formula & symmetry & case & theory & remark & result \\
\hline
Ge$_2$NiPt$_2$ & #38 & at 2.5 GPa & GGA-PBEsol & - & mean atomic volume 15.0 Å³ per atom \\
Ni3Cu3Sn2 & R-3m & - & GGA-PBE & - & mean atomic volume 13.7 Å³ per atom \\
In2Al2S3Se & Pm & +1.5% biaxial strain in the (010) plane & LDA & - & harmonic mean of the directional hole effective masses 0.565 m₀ \\
Cu$_2$PSe & #166 & - & GGA-PBE & - & heat of formation 0.06 eV atom⁻¹ \\
AlB$_3$N$_4$ & #25 & at 4 GPa & GFN1-xTB (tight binding) & doubtful & harmonic mean of the directional hole effective masses 1.331 m₀ \\
AgPSe$_2$ & #12 & - & MACE-MPA-0 (machine-learned potential) & doubtful: it relaxed to a cell whose proportions differ from the given one's by over 8% & bulk modulus B$_0$ 25 GPa \\
Na2LaYO4 & C2/m & -3% uniaxial strain along [100] & r²SCAN & - & mean atomic volume 14.6 Å³ per atom \\
MgN$_2$Si & #160 & - & SevenNet-0 (machine-learned potential) & - & mean atomic volume 11.1 Å³ per atom \\